DFT results

[PBEsol] CsLi3Ta4Se12 (Im-3): mean atomic volume = 22 Å³ per atom
[PET-OMat-S (machine-learned potential)] Mn5V4 (I4/mmm): C44 = 91.20 GPa, polycrystalline Poisson's ratio ν (Hill average) = 0.282, longitudinal sound speed in the polycrystalline material = 6.689 km/s, transverse sound velocity vt of the polycrystalline aggregate = 3.688 km/s, θD^el = 537.6 K
[r2SCAN0] C46H26Br6N8O12 (P-1), at a pressure of 3 GPa: calculated lowest direct band-gap energy E_dir = 3.017 eV
[SevenNet-l3i5 (machine-learned potential)] Zn2Ga3AlIn2 (Immm): mean atomic volume = 20 Å³ per atom
[r2SCAN] Mo2Co5NiAl4 (I4/mmm): bulk modulus = 220 GPa
[QSGW] TiHfYKO6 (F-43m), at a pressure of 8 GPa: calculated lowest direct band-gap energy E_dir = 4.973 eV
[B3LYP] CdLa2MnO6 (R-3): calculated bandgap = 4.0 eV
[PET-MAD-S 1.6 (machine-learned potential)] Zn3CdCsAs3 (Pmm2): mean atomic volume = 24 Å³ per atom